Simulation summary

Formula	Space group	Theory	Result
C9H13FN6O3	P-1	r²SCAN+rVV10	hole mass (at 9° from c) 4.7 m_e; hole mass (at 12° from the normal to the bc plane) 8.3 m_e; hole mass (at 3° from the normal to the ac plane) 34 m_e
C6H21Cl3N2	P21	r²SCAN+rVV10	hole mass (along b) 8.2 m_e; hole mass (along c) 10 m_e
trigonal RbSTl	P3m1	r²SCAN+rVV10	hole mass (in the ab plane) 2.2 m_e; hole mass (along c) 0.67 m_e
rhombohedral Se8TiZr3	R-3m	r²SCAN+rVV10	hole mass (in the ab plane) 0.21 m_e; hole mass (along c) 2.9 m_e
triclinic Cl6KTiTl2	P-1	r²SCAN+U+rVV10	hole mass (at 6° from [101]) 2.1 m_e; hole mass (at 5° from [10−1]) 6.7 m_e
triclinic Ba11O23W4	P1	r2SCAN	hole mass (at 16° from the normal to the ab plane) 21 m_e; hole mass (at 14° from a) 26 m_e; hole mass (at 26° from the normal to the ac plane) 32 m_e
monoclinic CCsKN2	Cm	r2SCAN	hole mass (along b) 0.93 m_e; hole mass (at 19° from the normal to the ab plane) 6.4 m_e
monoclinic Cu2FrRbTe2	Cm	r²SCAN+rVV10	hole mass (along b) 0.17 m_e; hole mass (at 3° from the normal to the ab plane) 10 m_e; hole mass (at 3° from a) 18 m_e
monoclinic PrRbSiTe4	P2_1/m	r²SCAN+rVV10	hole mass (along b) 0.24 m_e; hole mass (at 7° from a) 2.4 m_e; hole mass (at 7° from the normal to the ab plane) 2.5 m_e
monoclinic NaBr·2H2O	P2_1/c	r²SCAN+rVV10	hole mass (at 12° from [101]) 11 m_e; hole mass (along b) 15 m_e; hole mass (at 12° from [10−1]) 42 m_e
huntite-type gadolinium aluminum borate	-	r2SCAN	hole mass (in the ab plane) 19 m_e
triclinic C11H8N2	P-1	r²SCAN+rVV10	hole mass (at 7° from [111]) 5.7 m_e; hole mass (at 20° from [1−11]) 9.4 m_e; hole mass (at 22° from [10−1]) 17 m_e